Relaxed structures from a DFT study of a regular O atom (as a self-trapping site) near the interface of amorphous Al2O3 on amorphous InGaZn4O7

They can include metastable forms and reference structures, such as a clean host or a free molecule. Learned potentials proposed many of the starting structures, and made any amorphous part.

A periodic cell (Al52Ga11In11O155Zn44, charge +1, net moment 1 μB), relaxed in HSE06:
273
Lattice="11 0 0 0 11 0 0 0 25.5228" pbc="T T T"
Al 3.608 1.356 0.022
Zn 3.554 4.385 0.036
Zn 0.556 1.365 0.19
O 5.502 3.881 0.158
O 8.564 7.77 0.161
Al 10.691 4.59 0.314
Zn 2.233 6.986 0.364
Zn 10.517 7.91 0.442
Zn 5.091 8.633 0.366
Ga 6.627 0.5 0.492
O 6.994 9.732 0.555
In 7.58 5.829 0.667
O 3.201 8.857 0.76
Zn 8.607 2.296 1.406
O 2.997 5.618 1.411
O 6.011 7.205 1.411
O 3.944 1.869 1.677
O 10.43 1.566 1.814
O 6.856 1.361 2.095
O 7.771 3.981 2.053
O 10.882 4.476 2.094
O 0.877 7.605 2.093
In 7.748 8.455 2.099
In 5.72 3.202 2.26
Zn 4.464 6.522 2.375
O 8.65 6.582 2.533
Zn 1.369 5.697 2.569
Zn 2.382 8.906 2.604
Zn 10.701 10.903 2.769
O 9.544 9.353 2.933
Ga 3.061 0.973 3.044
O 1.678 10.691 3.031
Zn 0.336 2.802 3.153
O 4.87 4.876 3.304
Zn 10.508 7.705 3.547
In 8.939 4.828 3.634
O 3.801 7.918 3.615
O 6.965 9.588 3.62
O 4.395 0.023 3.848
O 2.18 2.45 3.798
Zn 6.305 0.651 3.858
O 5.556 2.549 4.355
O 1.965 5.465 4.444
Zn 5.31 8.927 4.436
In 3.446 3.858 4.638
Ga 8.643 10.006 4.583
O 10.216 3.41 4.678
O 10.277 0.161 4.767
Zn 5.769 5.702 4.831
O 0.935 8.394 4.876
O 9.971 6.315 5.011
Zn 2.618 7.315 5.077
Zn 1.049 10.348 5.1
O 7.593 5.013 5.286
O 7.676 0.42 5.351
O 6.352 7.361 5.544
Zn 4.246 0.437 5.742
In 0.392 4.834 5.734
O 8.931 8.63 5.772
Zn 9.415 1.521 5.944
Ga 8.13 6.864 5.9
O 4.647 4.634 6.088
O 2.385 0.191 6.218
In 6.449 3.209 6.189
O 5.115 9.729 6.194
In 10.749 7.945 6.596
O 1.799 3.572 6.68
O 3.242 7.722 6.856
Zn 6.641 10.806 6.914
O 5.364 1.45 7.013
Zn 1.513 1.649 7.034
O 8.189 2.441 7.156
Zn 5.298 8.112 7.212
O 0.564 6.152 7.422
Zn 2.731 9.573 7.475
O 10.7 1.448 7.611
O 0.738 9.389 7.615
O 8.74 6.913 7.725
Zn 4.696 5.115 7.975
O 6.266 4.039 8.198
Zn 2.317 6.795 8.254
Ga 1.978 3.827 8.53
O 5.617 6.761 8.529
O 6.8 9.698 8.482
Zn 4.245 1.17 8.576
Zn 9.71 2.848 8.554
Zn 0.037 10.822 8.673
Zn 7.008 2.361 8.814
Zn 7.328 5.632 8.818
O 2.572 2.117 8.911
O 3.84 10.292 8.921
Zn 10.268 5.715 8.961
O 3.125 5.113 9.119
In 8.346 8.526 9.12
O 8.803 4.467 9.345
O 0.414 3.994 9.446
O 9.516 10.123 9.759
O 5.688 1.406 9.94
O 2.42 7.707 9.902
O 8.585 2.038 10.102
Zn 5.743 10.261 10.116
O 10.493 7.102 10.29
O 1.19 10.961 10.279
O 7.561 7.108 10.407
Zn 5.548 7.29 10.386
In 2.875 9.612 10.69
Ga 8.598 0.384 10.884
In 2.161 1.688 10.983
Ga 8.44 3.676 11.107
Ga 1.125 7.252 11.085
Zn 3.492 5.103 11.206
O 4.796 8.857 11.247
Ga 5.416 2.461 11.405
O 6.624 3.875 11.376
Zn 0.422 4.385 11.4
Zn 10.811 9.967 11.413
O 7.179 10.449 11.44
O 3.72 3.18 11.548
Zn 9.008 6.954 11.711
O 3.486 0.313 11.844
O 9.614 4.922 11.852
O 4.961 6.143 11.931
O 1.728 5.753 12.077
O 1.219 8.803 12.07
O 9.839 0.423 12.236
O 0.761 2.643 12.205
O 9.418 8.635 12.672
Zn 6.476 5.295 12.77
O 8.48 2.625 12.909
Zn 4.744 7.844 12.963
Zn 7.762 9.565 13.038
O 5.63 1.635 13.161
Ga 10.211 1.985 13.175
Al 4.122 0.531 13.44
O 7.998 6.226 13.62
Zn 0.042 8.549 13.69
Zn 9.662 5.279 13.793
O 3.028 7.523 13.892
Al 2.023 6.063 14.019
Ga 7.127 2.426 14.118
Zn 1.604 2.708 14.136
Zn 4.319 3.246 14.059
O 6.335 8.308 14.121
O 0.241 6.656 14.247
O 3.194 1.644 14.337
O 6.193 4.068 14.346
O 2.749 4.432 14.258
O 10.546 3.733 14.392
O 4.238 9.979 14.353
O 0.201 1.289 14.542
O 7.242 10.604 14.64
O 1.267 9.62 14.888
Al 7.564 7.301 14.972
Al 2.89 8.901 14.956
Al 5.803 9.746 15.256
Al 0.373 10.956 15.552
O 7.816 1.88 15.773
O 9.013 7.847 15.841
Al 8.139 0.177 15.997
O 4.373 5.704 16.034
O 1.842 6.009 16.009
O 9.748 10.435 16.027
Al 10.751 3.768 16.106
Al 5.903 4.761 16.058
Al 0.202 6.676 16.06
O 4.592 3.256 16.165
Al 2.987 4.455 16.153
O 1.496 3.276 16.273
O 6.877 6.344 16.271
O 5.327 0.16 16.556
O 10.078 5.407 16.567
O 3.175 8.406 16.61
O 6.331 8.884 16.713
O 7.398 4.13 16.974
Al 9.703 8.939 16.987
Al 4.849 1.784 17.089
O 0.302 8.159 17.07
O 0.872 0.591 17.157
O 9.917 2.808 17.254
Al 3.52 6.499 17.419
Al 7.957 2.526 17.528
Al 8.489 5.411 17.497
Al 1.661 2.135 17.595
O 7.728 -0.001 17.731
Al 6.419 7.468 17.822
Al 1.879 8.62 17.818
O 3.28 1.54 17.913
O 3.065 4.727 17.951
Al 6.069 10.24 17.975
O 6.16 2.319 18.199
O 5.025 6.567 18.452
O 7.788 6.628 18.593
O 2.44 7.221 18.642
O 2.023 10.199 18.601
O 9.476 9.436 18.675
O 1.097 2.971 18.996
O 9.15 4.581 19.042
O 8.762 1.912 19.086
Al 10.174 3.091 19.109
O 5.995 8.827 19.09
Al 8.906 0.147 19.243
Al 3.306 0.335 19.208
O 5.049 0.111 19.315
Al 2.536 4.241 19.548
Al 5.747 3.096 19.705
O 6.457 4.686 20.035
Al 9.997 8.483 20.048
O 3.951 3.107 20.104
O 1.129 5.346 20.062
Al 8.198 5.618 20.14
Al 5.202 5.926 20.086
O 0.742 8.473 20.08
O 10.632 0.316 20.253
Al 2.036 6.982 20.341
Al 1.066 10.197 20.441
O 9.398 6.956 20.47
O 7.732 10.811 20.55
O 3.571 5.58 20.63
Al 5.054 8.632 20.574
O 2.442 0.316 20.736
Al 6.083 0.339 20.865
O 10.48 3.082 20.944
O 3.316 8.341 20.952
O 5.919 2.068 21.127
O 5.86 7.149 21.191
Al 0.539 4.412 21.407
O 9.502 9.188 21.607
Al 10.706 1.484 21.669
O 5.293 9.974 21.658
Al 4.295 2.635 21.837
O 2.158 3.806 22.004
O 8.348 5.556 22.009
O 1.832 6.67 22.13
Al 9.028 7.298 22.181
Al 8.397 10.491 22.213
O 0.905 10.099 22.344
Al 2.341 0.316 22.549
O 9.214 1.141 22.517
Al 3.276 5.342 22.506
O 3.948 1.143 22.709
Al 2.981 8.076 22.74
O 4.711 4.086 22.807
O 1.077 1.639 22.865
O 10.764 4.854 22.948
O 6.824 0.326 22.976
O 7.633 7.937 23
O 4.211 6.83 23.142
Al 5.978 7.214 23.083
Al 8.934 4.601 23.335
O 10.435 7.513 23.258
O 7.542 3.388 23.394
Al 10.607 9.318 23.382
Al 5.063 10.556 23.377
Al 7.878 1.666 23.541
O 3.238 9.856 23.459
Al 0.814 6.374 23.648
Al 1.647 3.279 23.735
O 8.957 9.952 23.871
Al 6.033 4.223 24.006
O 2.271 5.096 24.068
O 5.745 8.866 24.076
O 6.537 5.881 24.213
O 1.941 7.878 24.21
Al 7.698 8.893 24.544
O 3.015 2.736 24.721
Al 2.113 9.58 24.995
O 5.034 0.42 25.055
O 0.388 3.172 25.053
O 9.073 4.749 25.113
O 0.294 9.539 25.078
O 7.999 1.472 25.26
O 0.343 6.164 25.41
O 2.161 0.333 25.473

A periodic cell (Al52Ga11In11O155Zn44, charge +2), relaxed in HSE06:
273
Lattice="11 0 0 0 11 0 0 0 25.5228" pbc="T T T"
O 2.192 0.3 0.034
Al 3.63 1.333 0.046
Zn 3.59 4.352 0.052
Zn 0.57 1.337 0.156
O 5.529 3.869 0.168
Zn 2.365 6.879 0.214
O 8.584 7.773 0.192
Al 10.704 4.598 0.329
Zn 10.563 7.91 0.417
Zn 5.112 8.648 0.366
Ga 6.667 0.509 0.475
In 7.591 5.853 0.647
O 7.016 9.738 0.579
O 3.215 8.796 0.753
Zn 8.637 2.321 1.386
O 3.021 5.606 1.432
O 6.039 7.221 1.453
O 3.981 1.857 1.706
O 10.45 1.572 1.822
O 7.785 4.014 2.05
O 6.896 1.369 2.087
O 10.872 4.499 2.123
O 0.84 7.626 2.121
In 7.767 8.483 2.112
In 5.747 3.201 2.25
Zn 4.482 6.519 2.376
Zn 1.364 5.751 2.532
O 8.69 6.641 2.614
Zn 2.364 8.872 2.559
Zn 10.722 10.913 2.763
Ga 3.064 0.965 3.041
O 9.542 9.39 2.982
Zn 0.334 2.814 3.147
O 1.696 10.673 3.058
O 4.878 4.864 3.331
Zn 10.466 7.681 3.53
In 8.942 4.839 3.632
O 3.811 7.917 3.627
O 6.977 9.629 3.67
Zn 6.34 0.636 3.822
O 2.18 2.443 3.808
O 4.41 0.02 3.87
O 5.631 2.499 4.342
O 1.947 5.502 4.446
Zn 5.3 8.938 4.415
In 3.393 3.905 4.614
Ga 8.688 10.016 4.618
O 10.203 3.407 4.702
O 10.303 0.182 4.794
Zn 5.752 5.733 4.848
O 0.939 8.395 4.892
O 9.946 6.329 5.07
Zn 2.624 7.349 5.088
Zn 1.086 10.349 5.086
O 7.571 5.026 5.281
O 7.722 0.443 5.399
O 6.34 7.379 5.605
Zn 4.262 0.496 5.734
In 0.38 4.856 5.739
O 8.915 8.655 5.838
Zn 9.44 1.552 5.942
Ga 8.133 6.865 5.923
In 6.457 3.222 6.137
O 4.648 4.591 6.077
O 2.413 0.212 6.222
O 5.123 9.758 6.181
In 10.755 7.968 6.595
O 1.791 3.591 6.667
O 3.31 7.77 6.879
Zn 6.654 10.816 6.92
O 5.383 1.448 7.037
Zn 1.506 1.666 7.009
O 8.172 2.455 7.156
Zn 5.355 8.19 7.278
O 0.578 6.189 7.424
Zn 2.718 9.603 7.495
O 10.682 1.48 7.588
O 0.749 9.428 7.595
O 8.705 6.888 7.754
Zn 4.674 5.09 7.951
O 6.291 4.061 8.167
Zn 2.332 6.8 8.241
O 6.682 9.533 8.408
Ga 1.966 3.832 8.522
O 5.599 6.728 8.518
Zn 4.223 1.195 8.596
Zn 9.745 2.872 8.597
Zn 0.024 10.841 8.658
Zn 7 2.378 8.81
Zn 7.323 5.635 8.848
O 2.533 2.106 8.883
Zn 10.252 5.74 8.949
O 3.842 10.299 8.945
O 3.121 5.118 9.091
In 8.341 8.499 9.159
O 0.386 4.019 9.41
O 8.789 4.475 9.354
O 9.462 10.152 9.665
O 5.694 1.412 9.924
O 2.368 7.725 9.877
O 8.553 2.05 10.073
Zn 5.663 10.227 10.094
O 10.424 7.144 10.269
O 1.148 10.967 10.273
O 7.516 7.075 10.408
Zn 5.507 7.247 10.404
In 2.822 9.6 10.719
Ga 8.543 0.381 10.817
In 2.14 1.689 10.992
Ga 8.406 3.672 11.137
Ga 1.069 7.261 11.063
O 4.758 8.826 11.233
O 6.586 3.901 11.339
Zn 3.45 5.097 11.256
O 7.171 10.336 11.315
Ga 5.392 2.472 11.4
O 3.688 3.174 11.448
Zn 0.394 4.394 11.393
Zn 10.758 9.979 11.422
Zn 8.96 6.945 11.746
O 3.491 0.302 11.805
O 9.588 4.929 11.847
O 4.936 6.141 11.945
O 1.69 5.766 12.037
O 1.179 8.815 12.038
O 0.708 2.649 12.143
O 9.751 0.43 12.173
O 9.402 8.671 12.624
Zn 6.458 5.288 12.793
O 8.439 2.63 12.879
Zn 4.734 7.846 13.003
Zn 7.732 9.589 13.028
O 5.627 1.622 13.118
Ga 10.175 1.984 13.137
Al 4.116 0.524 13.415
O 7.997 6.247 13.6
Zn 0.008 8.579 13.705
Zn 9.656 5.275 13.812
O 3 7.531 13.874
Al 1.993 6.069 14.035
Ga 7.105 2.408 14.124
Zn 4.306 3.245 14.124
O 6.35 8.341 14.092
Zn 1.56 2.684 14.155
O 2.723 4.429 14.216
O 0.202 6.668 14.211
O 3.181 1.66 14.261
O 6.178 4.059 14.341
O 4.225 9.979 14.339
O 0.201 1.22 14.396
O 10.516 3.707 14.39
O 7.207 10.658 14.598
O 1.237 9.618 14.845
Al 7.562 7.319 14.977
Al 2.854 8.91 14.956
Al 5.792 9.775 15.262
Al 0.36 10.991 15.557
O 7.804 1.891 15.765
O 9.054 7.812 15.829
Al 8.124 0.181 15.984
O 4.327 5.682 16.016
O 1.788 5.995 15.959
Al 0.16 6.716 16.044
O 9.707 10.41 15.951
Al 10.755 3.77 16.112
Al 2.93 4.452 16.141
Al 5.89 4.772 16.069
O 4.587 3.243 16.17
O 6.766 6.385 16.206
O 1.488 3.252 16.25
O 5.333 0.161 16.555
O 10.095 5.409 16.57
O 3.176 8.391 16.596
O 6.396 8.907 16.692
O 7.4 4.163 16.977
Al 9.72 8.957 16.972
O 0.889 0.558 17.055
Al 4.843 1.78 17.125
O 0.323 8.183 17.066
O 9.847 2.879 17.253
Al 3.522 6.502 17.421
Al 1.621 2.008 17.537
Al 7.961 2.532 17.531
Al 8.573 5.34 17.563
O 7.739 0.027 17.727
Al 6.424 7.454 17.788
Al 1.909 8.637 17.84
O 3.283 1.528 17.939
O 3.046 4.74 17.922
Al 6.092 10.246 17.98
O 6.169 2.345 18.207
O 5.032 6.545 18.436
O 7.793 6.593 18.542
O 2.42 7.189 18.631
O 9.477 9.435 18.665
O 2.203 10.041 18.819
O 1.098 2.95 18.924
O 8.788 1.905 19.096
Al 10.201 3.071 19.115
O 9.182 4.577 19.112
O 5.977 8.813 19.065
Al 8.943 0.145 19.243
Al 3.33 0.331 19.244
O 5.091 0.131 19.317
Al 2.515 4.189 19.492
Al 5.749 3.107 19.723
O 3.95 3.12 20.102
O 6.462 4.7 20.057
O 1.146 5.289 20.078
Al 5.199 5.937 20.088
O 0.729 8.411 20.136
Al 10.001 8.512 20.061
Al 8.183 5.629 20.155
O 10.674 0.253 20.257
Al 2.03 6.955 20.337
Al 1.176 10.145 20.415
O 9.316 7.01 20.46
O 3.578 5.583 20.641
Al 5.049 8.647 20.567
O 7.755 10.808 20.554
O 2.449 0.416 20.778
Al 6.107 0.35 20.856
O 10.548 3.024 20.949
O 3.317 8.339 20.967
O 5.907 2.073 21.144
O 5.86 7.165 21.195
Al 0.581 4.357 21.429
O 9.521 9.191 21.645
Al 10.756 1.42 21.67
O 5.303 9.991 21.656
Al 4.266 2.639 21.845
O 8.382 5.553 22.026
O 2.198 3.767 22.061
O 1.842 6.636 22.138
Al 9.027 7.304 22.186
Al 8.409 10.493 22.223
O 0.952 10.078 22.349
O 9.243 1.129 22.518
Al 3.295 5.342 22.511
Al 2.359 0.319 22.567
Al 2.981 8.081 22.731
O 3.964 1.154 22.765
O 4.723 4.085 22.825
O 1.077 1.612 22.943
O 6.843 0.332 22.992
O 10.799 4.821 22.965
O 7.641 7.924 23.025
Al 5.979 7.226 23.087
O 4.213 6.842 23.168
Al 8.968 4.593 23.34
O 10.433 7.499 23.272
O 7.569 3.392 23.404
Al 10.62 9.316 23.361
Al 5.076 10.575 23.377
Al 7.909 1.67 23.532
O 3.261 9.857 23.484
Al 0.807 6.364 23.634
Al 1.656 3.264 23.773
O 8.969 9.951 23.89
Al 6.053 4.22 24.003
O 2.308 5.105 24.106
O 5.769 8.878 24.09
O 6.527 5.887 24.235
O 1.928 7.887 24.19
Al 7.715 8.892 24.552
O 3.008 2.717 24.778
Al 2.127 9.567 24.999
O 5.06 0.411 25.081
O 0.399 3.172 25.096
O 9.091 4.763 25.123
O 0.306 9.554 25.074
O 8.038 1.483 25.256
O 0.379 6.159 25.421
